Computed values

At the HSE06 hybrid DFT level, the H$_{i}$-Al$_{Mg}$ complex in MgO (#225) (charge +1, spin 1/2, about Cs symmetry, nucleus: Mg with 1 H at 1.91 Å and 6 O at 2.08 to 2.18 Å, 1.91 Å from the atom with the most spin) (remark: this charge is never the stable one; the isotropic part lacks core polarization) shows a smallest-magnitude principal value of the ²⁵Mg hyperfine tensor of 2.35 MHz, a ²⁵Mg principal hyperfine coupling constant of intermediate magnitude of 3.81 MHz and a magnesium-25 hyperfine interaction along the principal axis of strongest coupling of 3.82 MHz.